Computed values

| formula | space group | functional | static permittivity |
|---|---|---|---|
| TiFeRuGe | F-43m | r²SCAN | 55.0 |